Computed values

Q: What does vdW-DF-C09 give for GaAl5PSb3As2 in Pm, monoclinic (remark: doubtful: it includes the strain energy of another functional's geometry)?
A: The formation enthalpy is -0.26 eV per atom.

In the lab, NaHS (R-3m) shows a formation enthalpy of -56.5 kcal/mol (298 K).
Q: What does r²SCAN+D4 give for sodium sulfhydrate in P2_1/m, monoclinic (remark: doubtful: it includes the strain energy of another functional's geometry)?
A: The formation enthalpy is -0.86 eV per atom.